DFT results

Cu(110) (Fm-3m) grown on ZrO2(110) (Fm-3m) | r2SCAN+rVV10 | shortest distance across 1.97 Å | interface dipole 1.78 eV